First-principles data

## vdW trilayer of MoSe2 (AbA, bottom), WSe2 (CaC, middle) and MoSe2 (AbA, top), sites labeled bottom to top, uppercase for anions and lowercase for cations, strained to the same lattice parameter
r²SCAN+rVV10 results
remark: not checked against measurements
electron transfer upward from layer 1 to layer 2: -2.61 ×10¹² cm⁻²
electron transfer upward from layer 2 to layer 3: 2.61 ×10¹² cm⁻²

## WS2/MoS2/WS2 trilayer with a 3R-type lower interface and a 2H-type upper interface (AbA BcB CbC), sites labeled bottom to top, uppercase for anions and lowercase for cations, strained to the same lattice parameter
r²SCAN+rVV10 results
remark: not checked against measurements
electron transfer upward from layer 1 to layer 2: 2.62 ×10¹² cm⁻²
electron transfer upward from layer 2 to layer 3: -0.88 ×10¹² cm⁻²